First-principles data

PbBOF₃ (P2₁/c)
functional: r2SCAN+rVV10
hole effective mass at 12° from [101]: 1.7 m_0
hole effective mass along b: 3.0 m_0
hole effective mass at 13° from [101̄]: 5.6 m_0

Y-Hf-Ni-Al compound YHfNi₂Al₄ (Amm2)
functional: r2SCAN meta-GGA
ratio of absorption cross-section to particle volume for a small sphere suspended in water at wavelengths of 400 to 700 nm: 15 μm²/μm³
ratio of absorption cross-section to particle volume for a small sphere suspended in water at wavelengths of 700 to 1350 nm: 4.0 μm²/μm³

Hf-Co-Ga compound Hf₃CoGa₃ (C2/m)
functional: r2SCAN meta-GGA
absolute local spin moment on Co including SOC: 0.91 μB

silver manganese fluoride (Ag₂MnF₅) (C2/c)
functional: r2SCAN+U
ΔH_f: -2.02 eV per atom

Ca₈AsP₃I₄ (R3̄m)
functional: r2SCAN+rVV10
I 5p PDOS per atom integrated over occupied states: 5.7
centroid of the occupied I 5p PDOS (E_VBM = 0): -3.63 eV

Sc-Mg-Ir compound Sc₄MgIr₅ (P4/mmm)
functional: r2SCAN meta-GGA
Re(ε) at 633 nm: -9.6
absorptive part ε_2 of the complex permittivity for 633 nm light: 14

strontium manganese telluride (Sr₂MnTe₃) (Pnma)
functional: r2SCAN+rVV10
net spin moment: 0.00 μ_B/atom

Mg-Ag-Sn compound Mg₂Ag₅Sn₂ (Amm2)
functional: r2SCAN meta-GGA
unscreened free-electron (Drude) plasma energy: 5.59 eV
minimum unscreened plasma energy over polarizations: 5.41 eV
lowest plasmon excitation energy: 10.18 eV
localised surface plasmon Q factor (−ε_1/ε_2) for 633 nm light: 0.73
solar absorptance of an opaque sample: 28 %
luminous transmittance of a 10 nm thick film: 18 %

Sc4Pt5Zn (P4/mmm)
functional: r2SCAN meta-GGA
ΔH_f: -1.19 eV per atom

NaGdRe₄O₁₆·4H₂O (P4̄n2)
functional: r2SCAN meta-GGA
absolute local spin moment on Gd including SOC: 6.87 μB
net spin magnetic moment including spin–orbit interaction: 6.97 μB per formula unit

La-Pt-Au compound LaPt₂Au₃ (Imm2)
functional: r2SCAN meta-GGA
remark: metallic, and in good metals electrons carry most of the heat
ratio of bulk modulus to shear modulus: 3.03
longitudinal speed of sound: 3.65 km/s
transverse sound velocity: 1.75 km/s
v_m: 1.96 km/s
θ_Debye: 218 K
minimum lattice thermal conductivity κ_min: 0.55 W m⁻¹ K⁻¹

lithium manganese protactinium oxide (Li₈Mn₂Pa₂O₁₁) (P1)
functional: r2SCAN+U
shear modulus μ: 39.9 GPa
elastic modulus: 101 GPa
lateral contraction ratio ν: 0.27
ρ_calc: 5.22 g/cm3
bulk modulus: 70.7 GPa
universal anisotropy index A^U: 1.0

Mg-Zr-Zn-Ga compound MgZrZnGa (Pmmm)
functional: r2SCAN meta-GGA
Ga 4p PDOS per atom integrated over occupied states: 2.9
occupied Ga 4p band center relative to the Fermi level: -2.60 eV

YPd2GeSi (I4mm)
functional: r2SCAN meta-GGA
unscreened plasma frequency: 5.49 eV
Fermi velocity v_F (rms): 6.82 ×10⁵ m/s
ρλ: 11.4 ×10⁻¹⁶ Ω m²
minimum plasma energy ħω_p: 4.65 eV
highest plasma frequency ω_p in any direction: 6.87 eV
ρλ along the most favorable axis: 7.70 ×10⁻¹⁶ Ω m²

Ba2LaFe3O9 (P-3m1)
functional: r2SCAN+U
shear modulus μ: 92.9 GPa
elastic modulus: 234 GPa
lateral contraction ratio ν: 0.26
ρ_calc: 6.56 g/cm3
bulk modulus: 163 GPa
universal anisotropy index A^U: 0.25

La-Y-Pd compound La₂YPd₂ (P4/mbm)
functional: r2SCAN meta-GGA
Re(ε) at 633 nm: -3.4
absorptive part ε_2 of the complex permittivity for 633 nm light: 16

Ca-In-Ga compound CaInGa₆ (Pmm2)
functional: r2SCAN meta-GGA
ΔH_f: -0.17 eV per atom

Fe2Ti3P6O24Te (P1)
functional: r2SCAN+U shifted to the HSE06 gap
n(589 nm) at 36° from the b axis: 1.60
refractive index at 589 nm for light polarized at 58° to a: 1.84
principal refractive index at 589 nm (axis inclined 53° to c): 1.85

barium nickel zirconium sulfide (Ba₂NiZrS₅) (Cmc2₁)
functional: r2SCAN+rVV10
volume: 24.4 Å³ per atom

Hf-Ti-Mn compound HfTi₆Mn₂ (C2/m)
functional: r2SCAN meta-GGA
Im ε_inter at ħω = 0.5 eV: 72
Im ε_inter at ħω = 0.75 eV: 39
Im ε_inter at ħω = 1 eV: 32
Im ε_inter at ħω = 1.25 eV: 29
Im ε_inter at ħω = 1.5 eV: 26
Im ε_inter at ħω = 2 eV: 28

La₇GeBi₂N₂ (I4/mmm)
functional: r2SCAN+rVV10
ΔH_f: -1.17 eV per atom

RaSbO₂Br (Cmcm)
functional: HSE06 hybrid DFT
calculated min. direct gap: 3.62 eV
calculated band gap in the presence of spin-orbit coupling: 3.59 eV
calculated lowest direct bandgap including spin-orbit interaction: 3.61 eV

La-Co-Al compound La₅Co₂Al₃ (Cmcm)
functional: r2SCAN meta-GGA
remark: elastically unstable
elastic stiffness C11: 103 GPa
elastic stiffness C12: 23.3 GPa
elastic stiffness C13: 35.7 GPa
elastic stiffness C22: 87.6 GPa
elastic stiffness C23: 35.1 GPa
elastic stiffness C33: 70.5 GPa

lanthanum palladium copper phosphide (LaPdCuP₂) (I4̄m2)
functional: r2SCAN meta-GGA
La 5d partial density of states at the Fermi level per eV per La atom: 0.46
La 4f partial density of states at the Fermi level per eV per La atom: 0.12
Pd 4d partial density of states at the Fermi level per eV per Pd atom: 0.18
Cu 3d partial density of states at the Fermi level per eV per Cu atom: 0.073
P 3p partial density of states at the Fermi level per eV per P atom: 0.23